First-principles data

Compound; System; Method; Remark; log10 r (r in s⁻¹ per free site), from the gas phase at 1 Torr and 100 °C; log10 r (r in s⁻¹ per free site), from the gas phase at 1 Torr and 200 °C; log10 r (r in s⁻¹ per free site), from the gas phase at 1 Torr and 300 °C; log10 r (r in s⁻¹ per free site), from the gas phase at 1 Torr and 400 °C; Common logarithm of the rate constant in s⁻¹ for the adsorbed reactant to cross the barrier at 100 °C; Common logarithm of the rate constant in s⁻¹ for the adsorbed reactant to cross the barrier at 200 °C
Si(100)-(2×1):H, one H per surface dimer atom; reaction Si-H* + HfCl4 → Si-HfCl3* + HCl (ligand exchange on a hydrogen-ended surface), surface supercell of 1.18 nm²; transition-state theory on HSE06-D3(BJ)//r2SCAN+rVV10; "not checked against measurements; the products lie above the transition state"; -11.4; -8.6; -6.7; -5.4; -8.4; -3.8